InSnBi (space group F-43m); r2SCAN (remark: doubtful); density of states within about 0.4 eV of the Fermi level: 0.290 states/eV per atom
Ca3InO (space group P63/mmc); PBEsol (remark: without LO-TO splitting); highest zone-center phonon: 466 cm⁻¹
Si8CGe7 (space group Pm), silicon-site gallium (Ga_Si) (site 4 of 8), 6.25% Ga; PBEsol; density of states within about 0.4 eV of the Fermi level: 0.145 states/eV per atom
IrInO4 (space group I41md), neutral iridium on the indium site (Ir_In), 24-atom cell, from the pure elements; r2SCAN; formation energy: 1.33 eV